Computed values

With r²SCAN on r²SCAN+rVV10 geometries, we obtain for an O atom (bonded to H and C, and to Hf of the surface; donating an H bond to F) of intact adsorbed MeOH on a-HfO<sub>2</sub> (6.7 F/nm²) (adsorption density 0.84 nm⁻²) (remark: one small patch, and a learned potential made the glass; the surface is metastable, as it has a lower form; a bond of the surface opens) a Bader charge of O (ground state) of -1.26 e, a Bader charge of O (with the core hole, counting its charge) of -0.75 e and an adsorbate's gain of Bader electrons with the core hole (which overstates the charge transfer) of 0.17.